First-principles data

Task: estimate the r2SCAN result for Co3In2S2 [R-3m].
Answer: ρ 7.03 g/cm3, energy relative to the most stable decomposition products 74 meV per atom, cohesive energy (E_coh) 3.88 eV/atom and DOS(E_F) 0.07 per eV per atom

Q: What does r2SCAN give for a (10-11)-oriented surface of CrAs [P6_3/mmc, no. 194]?
A: The work function is 4.32 eV.

Q: What does r2SCAN give for Zn2TeS [Cm, no. 8]?
A: The ρ is 5.08 g/cm3, the energy relative to the most stable decomposition products is 50 meV per atom and the cohesive energy (E_coh) is 2.77 eV/atom.

Task: estimate the r2SCAN result for a (1 1 0)-oriented surface of Na5GaGe2 [P2_1/m, no. 11].
Answer: surface energy 0.37 J m-2

Task: estimate the HSE06 result for AgGaSnSe4 [I-4, no. 82].
Answer: maximum phonon frequency ω_max at Γ (HSE06, no NAC) 249 cm^-1, IR intensity of the strongest mode (HSE06) 392 km/mol per formula unit, ΣI_IR/V (all modes, HSE06) 5.65 km/mol per Å³, strongest IR line intensity normalized to the sum of all IR intensities, calculated with HSE06 36 % and frequency ω of the mode with the highest IR intensity at the HSE06 level 229 cm^-1

Q: What does revTPSS give for FeCo7 [Fm-3m, no. 225]?
A: The magnetic moment per atom is 1.77 μB/atom.

Task: estimate the r2SCAN result for Ca4RhIn [F-43m, no. 216].
Answer: ρ 3.58 g/cm3, energy relative to the most stable decomposition products 38 meV per atom, cohesive energy (E_coh) 3.08 eV/atom and DOS(E_F) 0.59 per eV per atom

Q: What does r2SCAN give for a (1 0 -1)-oriented surface of Sc3AsTe2 [C2/m, no. 12]?
A: The work function is 3.42 eV.

Task: estimate the r2SCAN result for Co3Be2B [Cmcm, no. 63].
Answer: ΔE_f -0.15 eV/atom

Task: estimate the r2SCAN result for BaMn2O4 [P2_1/m, no. 11].
Answer: ρ 5.33 g/cm3, energy relative to the most stable decomposition products 21 meV per atom and cohesive energy (E_coh) 5.23 eV/atom

Q: What does r²SCAN+rVV10 give for CaNiIn2 [Cmcm, no. 63]?
A: The ρ is 6.50 g/cm3, the energy relative to the most stable decomposition products is 0 meV per atom, the cohesive energy (E_coh) is 3.55 eV/atom and the DOS(E_F) is 0.46 per eV per atom.

Task: estimate the Boltzmann equation in r²SCAN result for Mg2TaN3 [Cmc2_1, no. 36].
Answer: relative coherence contribution to the lattice thermal conductivity at room temperature (BTE, r2SCAN) 0.44 %, max-to-min anisotropy ratio of the phonon thermal conductivity at room temperature from r²SCAN BTE calculations 1.20, minimum principal component of κ_ph(300 K) from the BTE at the r²SCAN level 31.35 W m-1 K-1, r2SCAN Boltzmann-equation mean phonon linewidth relative to frequency at room temperature 0.59 % and isotropic average of the lattice thermal conductivity at room temperature at the r2SCAN level 33.7 W m-1 K-1

Q: What does r2SCAN give for a (10-14)-oriented surface of hexagonal perovskite NaBa3Ru2O9?
A: The surface energy is 0.74 J m-2.

Task: estimate the r2SCAN result for LiTlZnSe2 [P3m1, no. 156].
Answer: ΔE_f -0.88 eV/atom

Q: What does r2SCAN give for AlHf4N3 [P63/mmc]?
A: The ratio of the second-largest to the largest principal plasma energy is 0.93, the fraction of incident solar radiation absorbed by a flat surface is 37 %, the light transmittance τ_v of a layer of thickness 200 nm under daylight illumination is 0.00 %, the plasmonic quality factor −ε_1/ε_2 at 555 nm is 0.41, the optical reflectance for 555 nm light is 64 % and the ΔR between polarizations at 555 nm is 10 points.

Task: estimate the r2SCAN result for Mg3Au2 [I4/mmm, no. 139].
Answer: mean atomic volume 18.1 Å³/atom

Task: estimate the r2SCAN result for ScPt2In2 [P-3m1, no. 164].
Answer: ρ 11.02 g/cm3, energy relative to the most stable decomposition products -15 meV per atom, cohesive energy (E_coh) 4.95 eV/atom and DOS(E_F) 0.27 per eV per atom

Q: What does r2SCAN give for K2Ni5Si4 [C2/m, no. 12]?
A: The theoretical energy band gap is 0.00 eV.

Q: What does r2SCAN give for a (0 1 3)-oriented surface of V5InC2 [Immm, no. 71]?
A: The surface energy is 2.17 J m-2.

Task: estimate the Eliashberg theory (on r²SCAN's linear response, with PBEsol's spin-orbit correction) result for TaNb4C4 [I4/m, no. 87].
Answer: coherence length ξ of the defect-free superconductor from r2SCAN, with any correction for spin-orbit interaction 84 nm, λ_ep⟨(ħω)²⟩ in r²SCAN, including any correction for spin–orbit coupling 1152 meV² and α²F-weighted log-average phonon energy from r2SCAN, including any correction for SOC 29.9 meV

Q: What does r²SCAN+rVV10 give for La7Se8 [Fm-3m, no. 225]?
A: The mean atomic volume is 29.8 Å³/atom.

Q: What does r2SCAN give for LiInCr4S8 [F-43m]?
A: The shear modulus μ is 35 GPa and the elastic modulus is 92 GPa.

Task: estimate the r2SCAN result for LaAgOSe [P4/nmm, no. 129].
Answer: B_0 74 GPa

Q: What does HSE06+D3 give for BiSnO2Cl [I4mm, no. 107]?
A: The theoretical energy band gap is 2.31 eV.

Q: What does r²SCAN+rVV10 give for Ca3N [P-3m1, no. 164]?
A: The hyperbolic window width ΔE is 0.26 eV, the CIELAB chroma C*_ab is 36, the color coordinate L* is 69, the CIELAB red–green component is -7, the CIE b* is 35 and the minimum principal-axis plasma energy ħω_p,min is 0.56 eV.

Q: What does r²SCAN, quasi-harmonic to first order give for coesite (SiO2) [C2/c, no. 15]?
A: The r²SCAN orientation-averaged coefficient of linear thermal expansion at room temperature is 1.1 10⁻⁶/K, the average linear thermal expansion coefficient from 300 to 1000 K calculated with r2SCAN is 2.4 10⁻⁶/K, the Grüneisen γ (300 K, r²SCAN) is 0.16 and the isochoric temperature derivative of pressure at room temperature from r2SCAN is 0.35 MPa/K.
When SiO2 (C2/c) is measured, the Grüneisen parameter is 0.412 (coesite, 298 K). When SiO2 (amorphous) is measured, the linear thermal expansion coefficient is 0.5 10⁻⁶/K (298 K).

Q: What does r2SCAN give for CaC2-III?
A: The ρ is 2.19 g/cm3 and the energy relative to the most stable decomposition products is 92 meV per atom.
When CaC2 (C2/m) is measured, the density is 2.17 g/cm³ (III, X-ray density).

Task: estimate the AMSET without the carriers' screening of phonons (r²SCAN's bands fitted to HSE06's, with spin-orbit coupling) result for Al2SnTe [I-42d, no. 122].
Answer: S (AMSET, n_e = 10¹⁹ cm⁻³, T = 600 K) -411 μV/K, 1/τ_POP (electrons, pure crystal, 600 K) 30.5 per ps, fraction of electron scattering due to polar phonons in the pure crystal at 600 K 81 % and AMSET n-type conductivity at 600 K for n = 10¹⁹ cm⁻³ 115 S/cm

Task: estimate the perturbation theory (r²SCAN) result for LaMg2ZnP3 [P6_3/mmc, no. 194].
Answer: AMSET input high-frequency relative permittivity 9.0

Task: estimate the r2SCAN result for Co4ZnGa11 [P2/m, no. 10].
Answer: B_0 114 GPa

Q: What does strained cells' stresses (r²SCAN) give for Sr5P8 [C2/m]?
A: The longitudinal elastic modulus (AMSET input) is 94 GPa.

Task: estimate the phonons at Γ and the response to a field (r²SCAN+rVV10) result for Al2Te2Se [Cc, no. 9] (temperature: 600, bands: hse06, carriers: electrons, doping: 19).
Answer: static dielectric constant ε_s (AMSET input) 9.1 and effective polar-mode energy E_po 28 meV